Calculated properties

Task: estimate the r2SCAN meta-GGA result for a N–O defect pair (N_C–O_C) in 4H-silicon carbide (4H polytype, charge +1, C1 symmetry, atom: the defect's N, with 3 Si as neighbours).
Answer: ωE (stiffest axis, all other atoms clamped) 702 cm^-1, single-atom vibrational frequency along the axis of intermediate stiffness with all other atoms frozen 690 cm^-1 and Einstein wavenumber along the softest principal axis (all other atoms fixed) 462 cm^-1